First-principles data

With HSE06, we obtain for the silicon-silicon pair (Si_Al–Si_Al) in wurtzite AlN (lowest-energy structure taken separately for each charge) (remark: the pair may not be bound; not checked against measurements) a transition level above the valence band top at a hydrostatic volume change of -1.5% (+2/0) of 4.895 eV, a transition level above the valence band top at a hydrostatic volume change of +1.5% (+2/0) of 4.760 eV, a transition level above the valence band top at -2% biaxial strain in the (001) plane (+2/0) of 5.074 eV, a transition level above the valence band top at +2% biaxial strain in the (001) plane (+2/0) of 4.541 eV, a transition level above the valence band top at -1% strain under uniaxial stress along [100] in the most favourable orientation (+2/0) of 4.855 eV and a transition level above the valence band top at +1% strain under uniaxial stress along [100] in the most favourable orientation (+2/0) of 4.765 eV.
Calculations on the chlorine-oxygen pair (Cl_C–Oᵢ) in 4H-SiC (lowest-energy structure taken separately for each charge) with HSE06 (remark: not checked against measurements) yield a transition level above the valence band top at a hydrostatic volume change of -1.5% (+1/0) of 2.632 eV, a transition level above the valence band top at a hydrostatic volume change of +1.5% (+1/0) of 2.606 eV and a transition level above the valence band top at +1% strain under uniaxial stress along [100] in the most favourable orientation (+1/0) of 2.582 eV.